Compound; System; Functional; Remark; Base-10 logarithm of the unimolecular rate constant from the adsorbed state in s⁻¹ at 250 °C
amorphous HfO2 with 6.7 OH per nm²; "reaction O-H* + HfCp(OMe)3 → O-Hf(OMe)3* + CpH (HfCp(OMe)3 = (cyclopentadienyl)trimethoxohafnium) at a full inhibitor layer of butanethiol (bound by BuSH + OH* → C4H9S* + H2O; 3.3 per nm²), 1.19 nm² cell, gas at 10 Pa"; transition-state theory on optB88-vdW//r2SCAN+rVV10; "not checked against measurements; one patch of a glass that a learned potential made; with estimated vibrations"; -4.9